According to r2SCAN+rVV10, In23MoAs8Te24(001) (space group Cm, No. 8) has a γ_surf of 0.44 J m-2.
According to r2SCAN+rVV10, Ca9YCu8O16Cl4 (space group Cmmm, No. 65) has an atomic volume of 13.1 Å³ per atom.
According to an optimally tuned hybrid (PBE-based, with a spin-orbit correction), CaMg2Zr3N6 (space group R3m, No. 160) has an offset of the lowest direct gap above the band gap, calculated with the optimally tuned hybrid of 0.56 eV.
At the r2SCAN+U level, Y16Ni15AlO55F (space group R3m, No. 160) shows an atomic volume of 10.8 Å³ per atom.
According to r2SCAN, magnesium metavanadate(001) (space group C2/m, No. 12) has a γ_surf of 0.53 J m-2.
According to PBE0, magnesium hafnate (space group R3c, No. 161) has an atomic volume of 11.4 Å³ per atom.
According to r2SCAN+rVV10, the (110) surface of AgSi2P3 (space group Cmc21) has an ionization potential (IP) of 5.62 eV.
At the r2SCAN level, PtCu2Au5 (space group P4/mmm, No. 123) shows an atomic volume of 15.8 Å³ per atom.
At the a hydrogen-like model (on r2SCAN+rVV10's band mass) level, substitutional lanthanum on the strontium site (LaSr) in orthorhombic inverse perovskite Sr3SiO (remark: a hydrogen-like estimate) shows an ionisation energy ΔED of the lanthanum donor of 0.00 eV and a depth of the defect's deepest level from the nearer band edge of 0.00 eV.
At the HSE06 level, silver(II) sulfate (space group C2/c, No. 15) shows a computed direct gap Eg^dir of 2.15 eV.
At the r2SCAN level, Pt3Tl2 (space group P63/mmc, No. 194) shows a net magnetization of 0.00 Bohr magnetons per atom.
According to r2SCAN, Y2ON (space group R-3m, No. 166) has a bulk modulus of 164 GPa.
At the r2SCAN+U ΔSCF, scaled to measurement level, GdInBr6 (space group C2, No. 5) shows an estimated energy of the first Ce³⁺ 4f–5d absorption band of 3.10 eV.
At the r2SCAN level, Ti4Fe6CoAl (space group P-3m1, No. 164) shows a heat of formation of -0.26 eV/atom.
According to r2SCAN, ThCd2SiP4 (space group I-42m, No. 121) has a heat of formation of -0.52 eV/atom.
At the r2SCAN level, CaLaGe3(131) (space group Cmcm, No. 63) shows a vacuum work function of 3.66 eV.
At the r2SCAN+U level, NaTi2Cl6 (space group C2/m) (remark: the magnetic order is undecided) shows a largest local moment of 1.20 μB, a saturation magnetisation μ_0M_s of 0.16 T and an energy of the lowest non-ferromagnetic order relative to the ferromagnetic state of 0.0 meV per magnetic atom.
At the DD-r2SCANH with spin-orbit coupling level, niobium pentoxide (space group C2, No. 5) shows an excess of the smallest direct bandgap over the fundamental bandgap at the DD-r2SCANH level of 0.38 eV.
At the derived from a search for surface states (r2SCAN) level, aluminum telluride (space group Cc, No. 9) shows a surface-to-bulk band gap ratio (semilocal DFT) of 74 %.
At the r2SCAN level, interstitial hydrogen (H_i) in ScMg5 (space group P-3m1, No. 164) (remark: in a cell of 12 atoms) shows a H binding energy (one added atom) of 0.24 eV and a ΔV_rel(H_i) of 1.8 Å³.
At the r2SCAN+rVV10 level, the (310) surface of Sr4LaAsSe4 (space group I4/m) shows a γ_surf of 0.56 J m-2.
According to DD-r2SCANH with spin-orbit coupling, beta-tellurium trioxide has an excess of the smallest direct bandgap over the fundamental bandgap at the DD-r2SCANH level of 0.01 eV.
According to r2SCAN, Sc5Th2Zr3C4N6 (space group Cm, No. 8) has a mass density of 6.72 g/cm³, an atomisation energy per atom of 6.91 eV/atom and an electronic density of states at the Fermi level N(EF) of 0.127 per eV per atom.
According to r2SCAN+U, Mn2Sc3AlO8 (space group P213, No. 198) has a largest local moment of 4.15 μB, a saturation magnetisation μ_0M_s of 0.00 T and an energy of the lowest non-ferromagnetic order relative to the ferromagnetic state of -34 meV per magnetic atom.